Calculated properties

monoclinic Ag₃GeSe₂S₂ [C2]
functional: r2SCAN
reflectance (λ = 450 nm): 18 %
reflectance (λ = 550 nm): 22 %
reflectance (λ = 633 nm): 15 %
reflectance (λ = 650 nm): 14 %

monoclinic Na₂CoH₂F₈ [C2/m]
functional: r2SCAN+U
effective density of states at the valence band edge at 300 K: 7.1e+20 cm⁻³
VB1–VB2 splitting in the spin channel of the VBM: 0.00 eV
energy offset to the valence-band maximum of the other spin channel: 0.32 eV

Sr3In(BO3)3 [R-3]
functional: r2SCAN
me* in the ab plane: 0.66 m_e
effective electron mass in the c direction: 0.55 m_e

orthorhombic Ti₄MnN₂ [Cmcm]
functional: r2SCAN
3d-projected electron count per Ti site in the occupied bands: 2.8
mean energy of the filled titanium 3d states measured from the Fermi level: -2.22 eV
3d-projected electron count per Mn site in the occupied bands: 5.8
mean energy of the filled manganese 3d states measured from the Fermi level: -2.03 eV
2p-projected electron count per N site in the occupied bands: 4.2
mean energy of the filled nitrogen 2p states measured from the Fermi level: -5.04 eV

monoclinic Y₄AuO₇ [C2/m]
functional: r2SCAN
DOS at EF: 0.040 per eV per atom

rhombohedral SrMg₂Ag₂Sn₂ [R-3m]
functional: r2SCAN
average Bader volume of Sr: 21.7 Å3
average Bader volume of Mg: 7.0 Å3
average Bader volume of Ag: 27.7 Å3
average Bader volume of Sn: 39.7 Å3

monoclinic Ba₁₂P₅N₂ [C2/m]
functional: r2SCAN+rVV10
B/G ratio: 3.47
longitudinal acoustic velocity: 3.15 km/s
shear sound velocity: 1.44 km/s
mean sound speed: 1.62 km/s
θD: 145 K
minimum lattice thermal conductivity: 0.30 W/mK

orthorhombic Ru₂GaB [Cmcm]
functional: r2SCAN
imaginary part of the dielectric constant due to interband transitions at 0.5 eV: 22
imaginary part of the dielectric constant due to interband transitions at 0.75 eV: 12
imaginary part of the dielectric constant due to interband transitions at 1 eV: 13
imaginary part of the dielectric constant due to interband transitions at 1.25 eV: 15
imaginary part of the dielectric constant due to interband transitions at 1.5 eV: 18
imaginary part of the dielectric constant due to interband transitions at 2 eV: 25

rhombohedral Rb₂SrCdI₆ [R-3]
functional: r2SCAN+rVV10
absolute value of eQV_zz/h at the strontium nucleus: 12.2 MHz
highest ν_NQR(Sr): 2.04 MHz
main component Vzz of the EFG tensor at Cd: 0.70 ×10²¹ V/m²
η of the EFG at Cd: 0.00
main component Vzz of the EFG tensor at I: 24.6 ×10²¹ V/m²
η of the EFG at I: 0.02

NaMg2MnBr8 [P2/m]
functional: r2SCAN+U+rVV10
formation energy per atom: -1.39 eV atom⁻¹

CaCuScTe3 [Cmcm]
functional: r2SCAN+rVV10
D_calc: 5.61 g/cm^3

trigonal HgCrIO₆ [P312]
functional: r2SCAN
formation energy per atom: -0.93 eV atom⁻¹